DFT results

We ran PBE0-D3(BJ) on r²SCAN+rVV10 geometries on the reaction Si-N + HF → Si-F + H-N of one molecule with one Si-N bond in a-SiOCN (11 at.% H, Si40O40N18C10H14 supercell) (for the bond with the lowest-lying transition state identified) (remark: barely checked against measurements; the glass is a bond-switching model; probably about 0.2 eV too low, to judge by coupled cluster on molecules; the molecule may have easier ways to react) and found that its transition-state energy above the molecule's lowest state beside the bond is 0.79 eV.

When an isolated pair of neutral C and Cs atoms (lowest electronic state found, head-on collision, by centre-of-mass energy) is calculated with scalar-relativistic CCSD(T) (remark: not checked against measurements), the closest-approach distance at 1000 eV is 0.4412 Å and the closest-approach distance at 3000 eV is 0.2787 Å.

We ran DFT (r2SCAN) on F on O's site next to a vacancy of Y in cubic Y2O3 (Ia-3) (charge -2, on the Y site with 6 O at 2.28 Å, atom: F with 3 Y at 2.26 to 2.40 Å and 2 O at 2.79 to 2.81 Å, part of the defect) and found that its QTAIM atomic charge of F in the ground state is -0.84 e.

When the reaction Ru(chd)(CO)3* + O* → Ru(CO)3* + cyclo[CH(O)CH2CH2CHCHCH]* on Ru(10-15) (chd: 1,3-cyclohexadiene) is calculated with optB88-vdW//rev-vdW-DF2 (remark: this method puts whole depositions too far uphill), the ΔE_r (each adsorbed species calculated separately) is -0.50 eV.

When an isolated neutral C–Cu atom pair (ΔE = E_pair − ΣE_atom, lowest electronic state identified) is calculated with scalar-relativistic LDA (remark: not checked against measurements), the pair interaction energy at an interatomic distance of 0.4 Å is 699.5 eV, the pair interaction energy at an interatomic distance of 0.45 Å is 503.8 eV, the pair interaction energy at an interatomic distance of 0.5 Å is 359.6 eV, the pair interaction energy at an interatomic distance of 0.6 Å is 185.4 eV, the pair interaction energy at an interatomic distance of 0.7 Å is 100.1 eV and the pair interaction energy at an interatomic distance of 0.8 Å is 56.41 eV.

When wurtzite-type AlN with scandium substituted on 8.33% of the cation sites ((0001) thin film under +3% biaxial strain, one quasirandom Al44Sc4N48 supercell, monodomain state) is calculated with DFT-LDA (remark: not checked against measurements), the piezoelectric tensor component e33 is 2.75 C/m², the piezoelectric tensor component e31 is -0.58 C/m², the piezoelectric tensor component e15 is -0.15 C/m² and the piezoelectric modulus e31,f of a laterally clamped film is -2.06 C/m².

We ran DFT (r2SCAN) on an O atom (bonded to 3 Ga at 1.80 to 1.90 Å) in amorphous Ga2O3 (quenched structure 4, no defects) (remark: such values missed their lab check; a learned potential made the glass) and found that its ¹⁷O quadrupolar coupling constant C_Q is 4.87 MHz and its quadrupolar asymmetry is 0.28.

When GeH4 adsorbed on a β-Si3N4(0001) surface terminated with 6.0 NH2 nm⁻² and 6.0 NH nm⁻² (intact molecule, surface coverage 0.67 nm^-2) is calculated with r²SCAN+rVV10, the net atoms-in-molecules (Bader) charge on the adsorbate is -0.01 e and the VL shift upon adsorption is 0.18 eV.

When an isolated neutral Si–K atom pair (lowest-energy state found, zero impact parameter, as a function of c.m. collision energy) is calculated with scalar-relativistic LDA (remark: not checked against measurements), the closest-approach distance at 1 eV is 2.034 Å, the closest-approach distance at 3 eV is 1.813 Å, the closest-approach distance at 10 eV is 1.504 Å, the closest-approach distance at 30 eV is 1.232 Å, the closest-approach distance at 100 eV is 0.945 Å and the closest-approach distance at 300 eV is 0.657 Å.

We ran DFT (r2SCAN) on a Ga-on-N antisite defect in GaN (spin-polarized, total moment 3 μB at charge state +1 and 2 μB at charge state 0) (remark: such values missed their lab check) and found that its FWHM at 0 K of the luminescence from hole capture by a centre of charge 0 is 0.37 eV.

When Mo(N(CH3)2)2 adsorbed on Si-terminated tetragonal MoSi2(112) precovered with 14.5 Si per nm² (periodic surface cell of 1.65 square nanometres) is calculated with optB88-vdW//rev-vdW-DF2 (remark: the same calculation in rev-vdW-DF2 missed its lab check on clean surfaces; the surface itself rearranges; the search may have missed a lower arrangement of the layer), the energy of formation from Mo(s), CH4(g), NH3(g) and H2(g) is 2.67 eV.

When polar orthorhombic (Pca21) ZrO2 with Ga on 12.5% of the cation sites and F on 6.25% of the anion sites (stress-free, Zr28Ga4O60F4 SQS supercell, one configuration) is calculated with DFT (PBEsol) (remark: not checked against measurements), the a is 5.283 Å, the unit-cell parameter b is 5.024 Å and the lattice constant c is 5.071 Å.

We ran HISS on substitutional Hf in C (#227) (spin-polarized, total moment 1 μB at charge state +1 and 0 μB at charge state 0) (remark: such barriers missed their lab check, and real ones can be far lower) and found that its Marcus barrier for valence-band hole capture by the 0 charge state is 0.15 eV.

We ran RPBE on r²SCAN+rVV10 geometries on one Ir atom on suspended graphene with a tetravacancy of one C and its three nearest neighbours, mono-H-terminated at all 6 rim atoms (remark: the same calculation in r2SCAN+rVV10 missed its lab check; a lower state that displaces an atom of the sheet isn't counted) and found that its binding energy at the most stable site, relative to the free atom (positive = bound) is 2.51 eV and its ΔE at the most stable site, relative to an adatom on the defect-free sheet is -1.86 eV.

When a defect pair of a Ga dopant on a Zr site and an O vacancy in monoclinic O2Zr (charge +1, on the O site with 3 Zr at 2.05 to 2.16 Å, atom: Ga with 5 O at 1.92 to 2.27 Å, part of the defect) is calculated with HSE06 ΔSCF on r²SCAN geometries (remark: such values missed their lab check, which had only other elements), the Ga 2p XPS chemical shift vs. Ga on the Zr site (q = -1) is 0.53 eV.

We ran transition-state theory on CCSD(T)//PBE0-D3(BJ) on the gas-phase reaction P(NEt2)3 → P(NHEt)(NEt2)2 + C2H4 (remark: not checked against measurements) and found that its log10 of the high-pressure-limit unimolecular rate constant k∞ in s⁻¹ at 200 °C is -18.4, its log10 of the high-pressure-limit unimolecular rate constant k∞ in s⁻¹ at 300 °C is -12.8 and its log10 of the high-pressure-limit unimolecular rate constant k∞ in s⁻¹ at 400 °C is -8.9.

We ran PBE0-D3(BJ)//ωB97X-D3(BJ) on dissociative ionization of gaseous LaCl3(PH3) into LaCl2(PH3) + Cl⁺ + 2 e⁻ by electron impact (remark: not checked against measurements) and found that its reaction threshold energy from thermochemistry at 0 K is 18.31 eV.

We ran PBE0-D3(BJ)//ωB97X-D3(BJ) on gaseous NiS (name: nickel monosulfide) (remark: not checked against measurements; the double hybrid and the other functionals disagree; not a one-electron transition, so may not be a spectrum's first strong band) and found that its E(neutral) − E(anion) with both at the neutral equilibrium geometry is 1.70 eV.

When a Zn atom (neighbours O at 1.87, 1.89, 2.13 and 2.18 Å; nearest metal Zn at 2.85 Å; 2.38 Å from the defect) at an O vacancy (charge +2; the missing O was bonded to 1 In, 2 Ga and 1 Zn; nearest metals In at 2.2 Å, Zn at 2.4 Å, Ga at 2.5 Å, Ga at 2.8 Å and In at 3.1 Å) in a-InGaZnO4 (cooling rate 3 K/ps) is calculated with HSE06 on r²SCAN geometries (remark: such values missed their lab check; a learned potential made the glass; the sign means little, as η is near 1), the C_Q(⁶⁷Zn) is -41.8 MHz and the quadrupolar asymmetry is 0.84.

When a single Cu adatom on 4H-SiC(0001), with one H on each top Si atom is calculated with transition-state theory on PBEsol with r²SCAN+rVV10's prefactor (remark: the same calculation in r2SCAN+rVV10 missed its lab check on barriers), the jump rate per path along the easiest diffusion direction at 25 °C is 5.1e+06 s⁻¹, the jump rate per path along the easiest diffusion direction at 100 °C is 6.3e+07 s⁻¹, the jump rate per path along the easiest diffusion direction at 250 °C is 1.1e+09 s⁻¹ and the jump rate per path along the easiest diffusion direction at 400 °C is 5.4e+09 s⁻¹.

We ran rev-vdW-DF2 on Al(CH3CH(CH2)CH3)2Br adsorbed on Al-terminated γ-TiAl(110) (remark: some starts fell apart, so it may be short-lived) and found that its shortest aluminum-aluminum bond from adsorbate to surface is 2.66 Å, its minimum adsorbate–surface Al–Ti distance is 2.88 Å, its minimum adsorbate–surface Br–Al distance is 2.51 Å, its minimum adsorbate–surface C–Al distance is 2.33 Å, its Al–Br bond length in the adsorbate is 2.67 Å and its longest intra-adsorbate Al-C bond length is 2.16 Å.

When the reaction O-H* + InMe3 → O-InMe2* + CH4 (first ligand exchange) on wurtzite-phase ZnO(0001) ALD starting surface with 5.6 bridging hydroxyls (OH) per nm² (1.08 nm² simulation cell) is calculated with r²SCAN+rVV10 (remark: the polar slab has an unscreened field), the Bader net atomic charge on the reacting H atom, transition state is 0.53 e, the Bader net atomic charge on the reacting In atom, transition state is 1.47 e and the Bader net atomic charge on the reacting C atom, transition state is -0.41 e.

We ran HISS on interstitial H next to interstitial H in monoclinic HfO2 (P21/c) (net spin 1 μB at charge -1 and 0 μB at charge -2, in a metastable form at charge -1) (remark: one charge is never the lowest (negative U); it has rearranged away from the named sites; the pair isn't bound at some charges; such barriers missed their lab check, and real ones can be far lower) and found that its classical barrier to electron trapping by the defect in charge state -1, from configuration-coordinate curves is 0.19 eV and its E_b (Marcus), electron capture, q = -1 is 0.17 eV.

We ran spin-polarized r²SCAN+rVV10 on geometries relaxed without spin on tetragonal (P4mm) PbTiO3(001) sandwiched between SrO-terminated SrIrO3(001) electrodes under short-circuit conditions (17 cation layers, TiO2-terminated, cubic perovskite SrIrO3 strained to match the film, abrupt interfaces, single domain) (remark: the same calculation in r2SCAN+rVV10 missed its lab check; carriers spilled into the film in r2SCAN+rVV10, so barriers and fields reflect a pinned band edge, not the interface; includes any change in the interface's bonding) and found that its n-type SBH difference between polarization states (away from minus toward the electrode) is 1.54 eV.

We ran ωB97X-D3(BJ) on the transition state of the gas-phase abstraction Ir(EtCp)(chd) + OH → Ir(cyclo[C(CH2CH2)CHCHCHCH])(chd) + H2O (doublet path; chd: 1,3-cyclohexadiene) and found that its interatomic distance R(C-H) of the cleaving bond is 1.22 Å, its C-H Mayer bond order (breaking bond) is 0.69, its length of the forming O–H bond is 1.32 Å and its Mayer bond order of the forming O-H bond is 0.39.

When the gas-phase dissociative ionization e⁻ + In(EtCp)Me2 → InMe2⁺ + EtCp + 2 e⁻ is calculated with ωB97M-V//ωB97X-D3(BJ) (remark: not checked against measurements), the reaction threshold energy from thermochemistry at 0 K is 8.36 eV.

When the asymmetric 50° (1 2 -5)/(-1 1 -4) bicrystal boundary in Ru2Al3 (Os2Al3 prototype) is calculated with DFT (PBEsol) (remark: not checked against measurements), the grain-boundary energy γ_GB is 1.73 J/m².

We ran DFT (PBEsol) on a single fluorine atom supported on bare α-Al2O3(0001) (remark: not checked against measurements) and found that its adsorption energy relative to the free atom (negative = bound) is -3.744 eV.

When an O atom (bonded to 2 Ga and 1 Zn; 2.96 Å from the defect) at an O vacancy holding one H (charge +1; as H on metal; the missing O was bonded to 1 Ga and 2 Zn; nearest metals Ga at 1.9 Å, Zn at 2.0 Å, Zn at 2.3 Å, In at 3.0 Å and Ga at 3.4 Å) in a-InGaZnO (In:Ga:Zn = 5:1:3) is calculated with HSE06 on r²SCAN geometries (remark: such values missed their lab check; a learned potential made the glass), the ¹⁷O quadrupolar coupling constant C_Q is 5.91 MHz.

We ran PBE0-D3(BJ) on r²SCAN+rVV10 geometries on the reaction P=O + HF → P(F)-OH of one molecule with one P=O bond in Si32P4O74 model of phosphosilicate glass with one phosphorus atom per eight silicon atoms (at one 1.45 Å bond picked for a low product, with the attacked P bonded to 4 O, and the double bond's O to 1 P) (remark: not checked against measurements; the glass is a bond-switching model) and found that its reactant complex energy with respect to the isolated molecule and the empty glass is -0.61 eV.

We ran ωB97X-D3(BJ) on gaseous Mo(NH2)4⁺ (doublet, cation of: tetraamidomolybdenum) and found that its zero point energy (ZPE) is 2.792 eV.

We ran RPBE//r²SCAN+rVV10 on the reaction benzotriazole → C6H4N3* + H* (by N-H scission) on Cu(111) (clean surface) (0.88 nm² periodic slab model) (remark: not checked against measurements) and found that its reaction energy from the separated reactants to the adsorbed products is 0.20 eV.